Simulation summary

ordered PbSnSe0.5Te0.25S1.25 (Immm)
functional: r2SCAN
formation energy: -0.50 eV/atom